Simulation summary

compound & symmetry & case & theory & remark & calculated band gap [eV] & expt. \\
\hline
InGa2TeSe2 & P3m1 & -1% biaxial strain in the (0001) plane & vdW-DF2 & - & 0.3 & - \\
SnZrSe₂S₂ & No. 81 & 6 GPa & HSE06@PBE & - & 1.7 & - \\
Mo₅TiGe₂ & No. 115 & - & HSE & - & 0.0 & - \\
Ga₂Se₂Te & No. 109 & +0.5% isotropic strain within the (100) plane & r²SCAN & - & 2.1 & - \\
C12H9NOS2 & P21/c & at 2 GPa & DD-r²SCANH & - & 4.1 & - \\
Cu2ZnSnS2Se2 & P1 & - & r²SCAN0 & - & 1.8 & - \\
murdochite-type MnMg₆O₈ & - & uniaxial strain ε = +0.5% along [001] & HSE & - & 4.2 & - \\
Zr2SOH2Br2 & Pm & +1.2% shear strain between [100] and [010] & DD-r²SCANH & - & 3.6 & - \\
C2H7NS & Cc & - & r²SCAN+rVV10 & - & 3.9 & - \\
AlZn₄Rh₅ & No. 123 & - & optB88-vdW & - & 0.0 & - \\
Al2Ga2N2PAs & Amm2 & Amm2 order with 50% unlike pairs & TPSS & - & 0.0 & - \\
Al₅Cu₂NiIr₂ & No. 8 & -3% isotropic strain within the (010) plane & GGA-PBEsol & - & 0.0 & - \\
MnLaO₃ & No. 221 & - & WC & - & 0.0 & MnLaO3 (Pnma): band gap 1.1 eV (approximate value) \\
AuMo₄GeC₂ & No. 187 & uniaxial strain ε = -2.4% along [112̄0] & LDA & - & 0.0 & - \\
Cl & No. 64 & 3 GPa & r²SCAN+D3(BJ) & - & 2.6 & - \\
Ni₃Cu₃Mo₄ & No. 156 & - & optPBE-vdW & - & 0.0 & - \\
AlB2-type VB2 & P6/mmm & -2.4% biaxial strain in the (0001) plane & r²SCAN & - & 0.0 & unstrained VB2 (P6/mmm): band gap 0 eV (a metal, no gap) \\
Nb₅Se₂ & No. 139 & - & HSE06+D3(BJ) & - & 0.0 & - \\
WInLaO₆ & No. 149 & - & GW (G0W0@r²SCAN) & - & 4.3 & - \\
Ag₃Cd & No. 194 & +0.75% isotropic strain within the (0001) plane & MVS & - & 0.0 & - \\
BiMgKCl₆ & No. 149 & 3 GPa & PBEsol+D3(BJ) & - & 3.9 & - \\
Ag₂BrI & No. 123 & - & GGA-PBEsol & - & 0.2 & - \\
PdPtBa₂Si₄ & No. 38 & - & GGA-PBEsol & - & 0.0 & - \\
CuAuPtSc & No. 47 & lattice parameters set to ScPtNiCu values & WC & - & 0.0 & - \\
YRu3AlSn & P-6m2 & - & HSE & - & 0.0 & - \\
CuZr2Sb3 & P-4m2 & - & r²SCAN & - & 0.0 & - \\
CdAg₂SiS₃Te & No. 8 & - & LDA & - & 0.4 & - \\
La₂Ba₂O₅ & No. 14 & +1.5% isotropic strain within the (001) plane & HSE & - & 5.3 & - \\
BNH₅Br & No. 36 & - & HSE06+D3 & - & 6.5 & - \\
PdNa₂I₆ & No. 148 & - & r²SCAN+D3(BJ) & - & 0.6 & - \\
Cu3GeO4 & I-42m & - & HSE & doubtful & 0.5 & - \\
AlMn & No. 123 & ferromagnetic alignment & HSE & - & 0.0 & - \\